First-principles data

Task: estimate the PBEsol ΔSCF on r2SCAN+rVV10 geometries result for a C atom (bonded to 3 H and N; one of 6 alike) of intact adsorbed ZrCp(NMe2)3 on dried amorphous SiO₂ substrate with exposed, strained silicon sites and 1.4 × 10¹⁴ free OH groups per cm² (adsorbed at a surface density of 0.69 × 10¹⁴ per cm²) (remark: its lab check passed, but had no case like this; one small patch, and a learned potential made the glass; the surface is metastable, as it has a lower form; partly dissociated, with a bond stretched by over 18%; at best metastable, as a reacted form is lower).
Answer: core-level C 1s binding energy (from the vacuum level of the adsorbate-free surface, calibrated to one measured line) 291.63 eV

Q: What does PBEsol ΔSCF on r2SCAN+rVV10 geometries give for a C atom (bonded to H, 2 C and Ru; C-C 1.42 to 1.44 Å, C-Ru 2.24 Å; one of 5 alike) of intact adsorbed RuCp2 on bare Ir(111) (coverage 0.98 per nm²) (remark: its lab check passed, but had no case like this; partly dissociated, with a bond stretched by over 18%; at best metastable, as a reacted form is lower; a charge-transfer final state, so the main line may lie higher)?
A: The core-level C 1s binding energy (from the Fermi level, calibrated to one measured line) is 284.64 eV.

Task: estimate the r2SCAN ΔSCF on r2SCAN+rVV10 geometries result for a C atom (in C2H3O2; bonded to 2 O and C) of reacted acetic acid (split into C2H3O2 (on Zn) and H (on O)) on pristine (101̄0)-oriented slab of wurtzite-phase ZnO (adsorbed at a surface density of 0.75 × 10¹⁴ per cm²) (remark: other products may be lower; less sure, as electrons probably drifted into a level that the hole pulls down).
Answer: core-level C 1s binding energy (from the vacuum level of the adsorbate-free surface, calibrated to one measured line) 293.57 eV

Task: estimate the HSE06 ΔSCF on r2SCAN+rVV10 geometries result for a C atom (bonded to O and 2 C, and to O of the surface) of intact adsorbed hexafluoroacetylacetone (enol) on hydroxylated m-HfO₂(1̄11) with 2.3 terminal OH, 2.3 bridging OH and 2.3 H₂O per nm² (adsorbed at a surface density of 0.76 × 10¹⁴ per cm²) (remark: its lab check passed, but had no case like this; at best metastable, as a reacted form is lower; a bond of the surface opens).
Answer: core-level C 1s binding energy (from the vacuum level of the adsorbate-free surface, calibrated to one measured line) 293.59 eV

Q: What does HSE06 ΔSCF on r2SCAN+rVV10 geometries give for a C atom (bonded to H, O and 2 C) of intact adsorbed iPrOH on bare Cu2O(111) (coverage 0.81 per nm²) (remark: its lab check passed, but had no case like this; another termination may be more stable; the surface is metastable, as it has a lower form; includes a rearrangement of the slab; less sure, as electrons probably drifted into a level that the hole pulls down)?
A: The core-level C 1s binding energy (from the vacuum level of the adsorbate-free surface, calibrated to one measured line) is 292.36 eV.

Task: estimate the RPBE ΔSCF on r2SCAN+rVV10 geometries result for a C atom (in C2H5Ga; bonded to 3 H and C) of reacted GaEt3 (split into C2H5Ga (on Pt) and 2 × C2H5 (on Pt)) on bare Pt(111) surface (adsorbed at a surface density of 0.94 × 10¹⁴ per cm²) (remark: its lab check passed, but had no case like this; other products may be lower; a charge-transfer final state, so the main line may lie higher).
Answer: core-level C 1s binding energy (from the Fermi level, calibrated to one measured line) 284.57 eV

Q: What does HSE06 ΔSCF on r2SCAN+rVV10 geometries give for a C atom (bonded to 3 H and C; 1.8 Å above the adsorbate-free surface's top heavy atom) of intact adsorbed GaEt3 on bare monoclinic-phase ZrO₂ (1̄11) substrate (adsorbed at a surface density of 0.75 × 10¹⁴ per cm²) (remark: its lab check passed, but had no case like this)?
A: The core-level C 1s binding energy (from the vacuum level of the adsorbate-free surface, calibrated to one measured line) is 289.64 eV.

Task: estimate the HSE06 ΔSCF on r2SCAN+rVV10 geometries result for a C atom (bonded to H and C, and to O of the surface) of intact adsorbed C2H2 on Al₂O₃(0001) (α phase, clean surface) (adsorbed at a surface density of 0.73 × 10¹⁴ per cm²).
Answer: core-level C 1s binding energy (from the vacuum level of the adsorbate-free surface, calibrated to one measured line) 290.65 eV

Q: What does RPBE ΔSCF on r2SCAN+rVV10 geometries give for a C atom (in C2H6Al; bonded to 3 H and Al; one of 2 alike) of the adsorbed product of the step AlMe3 → AlMe2* + Me* on bare Al(111) surface (adsorbed at a surface density of 0.91 × 10¹⁴ per cm²) (remark: its lab check passed, but had no case like this; the product may have lower forms)?
A: The core-level C 1s binding energy (from the Fermi level, calibrated to one measured line) is 283.38 eV.

Q: What does r2SCAN ΔSCF on r2SCAN+rVV10 geometries give for a C atom (bonded to H and 2 C, and to 3 W of the surface; one of 2 alike) of intact adsorbed MgCp2 on bare W(110) (coverage 0.88 per nm²) (remark: its lab check passed, but had no case like this; partly dissociated, with a bond stretched by over 18%)?
A: The core-level C 1s binding energy (from the Fermi level, calibrated to one measured line) is 284.69 eV.

Task: estimate the HSE06 ΔSCF on r2SCAN+rVV10 geometries result for a C atom (in C8H19N2Ta; bonded to N and 3 C) of the adsorbed product of the step O-H* + O-Ta(NtBu)(NEt2)2* → (O)2Ta(NtBu)(NEt2)* + HNEt2 (earlier: Ta(NtBu)(NEt2)3 binds at O-H and loses NEt2 as HNEt2) on amorphous InGaZnO₄ surface at a coverage of 6.9 OH per nm² (adsorbed at a surface density of 0.86 × 10¹⁴ per cm²) (remark: its lab check passed, but had no case like this; one small patch, and a learned potential made the glass; the surface is metastable, as it has a lower form; the product may have lower forms).
Answer: core-level C 1s binding energy (from the vacuum level of the adsorbate-free surface, calibrated to one measured line) 290.15 eV

Task: estimate the PBEsol ΔSCF on r2SCAN+rVV10 geometries result for a C atom (bonded to 3 H and O) of intact adsorbed MeOH on (111)-oriented bixbyite In₂O₃ with a bare surface (adsorbed at a surface density of 0.56 × 10¹⁴ per cm²).
Answer: core-level C 1s binding energy (from the vacuum level of the adsorbate-free surface, calibrated to one measured line) 291.87 eV

Q: What does r2SCAN ΔSCF on r2SCAN+rVV10 geometries give for a C atom (in C2H5S; bonded to 3 H and C) of reacted EtSH (split into C2H5S (on La) and H (on O)) on unfunctionalized (0001) face of hexagonal La₂O₃ (adsorbed at a surface density of 0.83 × 10¹⁴ per cm²) (remark: its lab check passed, but had no case like this; other products may be lower; a little less sure, as it converged slowly)?
A: The core-level C 1s binding energy (from the vacuum level of the adsorbate-free surface, calibrated to one measured line) is 289.46 eV.

Task: estimate the r2SCAN ΔSCF on r2SCAN+rVV10 geometries result for a C atom (bonded to N and 3 C) of intact adsorbed Ta(NtBu)(NEt2)3 on bare (0001) face of beta-Si₃N₄ (adsorbed at a surface density of 0.67 × 10¹⁴ per cm²) (remark: its lab check passed, but had no case like this; the surface is metastable, as it has a lower form).
Answer: core-level C 1s binding energy (from the vacuum level of the adsorbate-free surface, calibrated to one measured line) 291.85 eV

Task: estimate the r2SCAN ΔSCF on r2SCAN+rVV10 geometries result for a C atom (bonded to H, 2 C and Mo, and to Ru of the surface) of intact adsorbed Mo(C6H6)2 on Ru(0001)-(2×2) with 0.25 ML of O in hcp sites (adsorbed at a surface density of 0.99 × 10¹⁴ per cm²) (remark: its lab check passed, but had no case like this; partly dissociated, with a bond stretched by over 18%; at best metastable, as a reacted form is lower; a bond of the surface opens).
Answer: core-level C 1s binding energy (from the Fermi level, calibrated to one measured line) 284.48 eV

Q: What does RPBE ΔSCF on r2SCAN+rVV10 geometries give for a C atom (bonded to F, and to N and 2 Ti of the surface) of intact adsorbed CF on TiN(100) (clean surface) (adsorbed at a surface density of 0.86 × 10¹⁴ per cm²) (remark: its lab check passed, but had no case like this; at best metastable, as a reacted form is lower)?
A: The core-level C 1s binding energy (from the Fermi level, calibrated to one measured line) is 284.92 eV.

Q: What does r2SCAN ΔSCF on r2SCAN+rVV10 geometries give for a C atom (bonded to 2 H and 2 C; one of 2 alike) of intact adsorbed (benzene)(1,3-cyclohexadiene)ruthenium on bare Co(0001) surface (adsorbed at a surface density of 1.19 × 10¹⁴ per cm²) (remark: its lab check passed, but had no case like this; partly dissociated, with a bond stretched by over 18%; the hole is probably overscreened in this small cell; a charge-transfer final state, so the main line may lie higher)?
A: The core-level C 1s binding energy (from the Fermi level, calibrated to one measured line) is 284.79 eV.

Task: estimate the r2SCAN ΔSCF on r2SCAN+rVV10 geometries result for a C atom (in C2H6N; bonded to 3 H and N; one of 2 alike) of reacted Ta(NMe2)5 (split into C8H24N4Ta (on Al and N) and C2H6N (on Al)) on AlN(101̄0) (clean surface) (adsorbed at a surface density of 0.59 × 10¹⁴ per cm²) (remark: its lab check passed, but had no case like this; other products may be lower).
Answer: core-level C 1s binding energy (from the vacuum level of the adsorbate-free surface, calibrated to one measured line) 290.11 eV

Q: What does PBEsol ΔSCF on r2SCAN+rVV10 geometries give for a C atom (bonded to 3 H and C; one of 3 alike) of intact adsorbed tBuNH2 on bare, unpassivated NiSi(010) (space group No. 62, Pnma setting, b shortest) (adsorbed at a surface density of 0.89 × 10¹⁴ per cm²) (remark: its lab check passed, but had no case like this; the thin slab distorts; the surface is metastable, as it has a lower form)?
A: The core-level C 1s binding energy (from the Fermi level, calibrated to one measured line) is 285.05 eV.

Q: What does PBEsol ΔSCF on r2SCAN+rVV10 geometries give for a C atom (bonded to 3 H and C; one of 2 alike) of intact adsorbed ZnEt2 on bare Cu(111) surface (adsorbed at a surface density of 0.67 × 10¹⁴ per cm²) (remark: its lab check passed, but had no case like this; at best metastable, as a reacted form is lower)?
A: The core-level C 1s binding energy (from the Fermi level, calibrated to one measured line) is 284.05 eV.

Q: What does r2SCAN ΔSCF on r2SCAN+rVV10 geometries give for a C atom (bonded to 3 F and C) of intact adsorbed CF3COOH on clean anatase-TiO₂(101) slab (adsorbed at a surface density of 0.86 × 10¹⁴ per cm²) (remark: its lab check passed, but had no case like this)?
A: The core-level C 1s binding energy (from the vacuum level of the adsorbate-free surface, calibrated to one measured line) is 298.06 eV.

Q: What does r2SCAN ΔSCF on r2SCAN+rVV10 geometries give for a C atom (bonded to N and 2 C; one of 2 alike) of intact adsorbed benzotriazole on bare cubic TaN(100), distorted (coverage 0.65 per nm²) (remark: its lab check passed, but had no case like this; the thin slab distorts; the surface is metastable, as it has a lower form; the slab is probably too thin, so it may be 0.4 eV off)?
A: The core-level C 1s binding energy (from the Fermi level, calibrated to one measured line) is 285.85 eV.

Task: estimate the PBEsol ΔSCF on r2SCAN+rVV10 geometries result for a C atom (in C12H10Co2O6; bonded to H, C and 2 Co) of reacted dicobalt hexacarbonyl tert-butylacetylene (rearranged) on (110) surface of molybdenum with a 2×1 superstructure of oxygen in threefold hollows at half-monolayer coverage (adsorbed at a surface density of 0.55 × 10¹⁴ per cm²) (remark: its lab check passed, but had no case like this; other products may be lower).
Answer: core-level C 1s binding energy (from the Fermi level, calibrated to one measured line) 284.24 eV

Task: estimate the PBEsol ΔSCF on r2SCAN+rVV10 geometries result for a C atom (in C2H6GaO; bonded to 3 H and C) of the adsorbed product of the step O-GaEt2* + H2O → O-GaEt(OH)* + C2H6 (earlier: GaEt3 binds at O-H and loses Et as C2H6) on hydroxylated rutile SnO₂(110) (OH_t 4.7 nm⁻², OH_br 4.7 nm⁻²) (adsorbed at a surface density of 0.78 × 10¹⁴ per cm²) (remark: its lab check passed, but had no case like this; the product may have lower forms).
Answer: core-level C 1s binding energy (from the vacuum level of the adsorbate-free surface, calibrated to one measured line) 289.75 eV

Task: estimate the HSE06 ΔSCF on r2SCAN+rVV10 geometries result for a C atom (bonded to 3 H and Pt; C-Pt 2.12 Å; one of 2 alike) of intact adsorbed Pt(MeCp)Me3 on bare Si(100) p(2×2) surface with tilted dimers (adsorbed at a surface density of 0.85 × 10¹⁴ per cm²) (remark: its lab check passed, but had no case like this; partly dissociated, with a bond stretched by over 18%; at best metastable, as a reacted form is lower).
Answer: core-level C 1s binding energy (from the vacuum level of the adsorbate-free surface, calibrated to one measured line) 288.05 eV

Task: estimate the r2SCAN ΔSCF on r2SCAN+rVV10 geometries result for a C atom (in C4H12NSi; bonded to 3 H and C; one of 2 alike) of the adsorbed product of the step Ge-H* + SiH2(NEt2)2 → Ge-SiH2(NEt2)* + HNEt2 on Ge(100)-(2×1):H with H–Ge–Ge–H dimers (adsorbed at a surface density of 0.78 × 10¹⁴ per cm²) (remark: its lab check passed, but had no case like this; the product may have lower forms).
Answer: core-level C 1s binding energy (from the vacuum level of the adsorbate-free surface, calibrated to one measured line) 289.50 eV

Q: What does HSE06 ΔSCF on r2SCAN+rVV10 geometries give for a C atom (bonded to F and 2 C, and to Ga of the surface; one of 2 alike) of intact adsorbed hexafluorobutadiene on GaN(101̄0) (clean surface) (adsorbed at a surface density of 1.01 × 10¹⁴ per cm²) (remark: its lab check passed, but had no case like this)?
A: The core-level C 1s binding energy (from the vacuum level of the adsorbate-free surface, calibrated to one measured line) is 290.96 eV.

Q: What does HSE06 ΔSCF on r2SCAN+rVV10 geometries give for a C atom (in CHO2; bonded to H and 2 O) of reacted HCOOH (split into CHO2 (on Y) and H (on O)) on OH-terminated bixbyite Y₂O₃(111) with a bridging OH density of 3.1 nm⁻² (adsorbed at a surface density of 0.52 × 10¹⁴ per cm²) (remark: its lab check passed, but had no case like this; other products may be lower; less sure, as electrons probably drifted into a level that the hole pulls down)?
A: The core-level C 1s binding energy (from the vacuum level of the adsorbate-free surface, calibrated to one measured line) is 293.02 eV.

Q: What does HSE06 ΔSCF on r2SCAN+rVV10 geometries give for a C atom (in C6H18N3Ti; bonded to 3 H and N; one of 6 alike) of the adsorbed product of the step O-H* + Ti(NMe2)4 → O-Ti(NMe2)3* + HNMe2 on hydroxylated β-Ga2O3(010), with 5.8 terminal OH and 5.8 bridging OH per nm² (coverage 0.73 per nm²) (remark: its lab check passed, but had no case like this; the product may have lower forms)?
A: The core-level C 1s binding energy (from the vacuum level of the adsorbate-free surface, calibrated to one measured line) is 290.56 eV.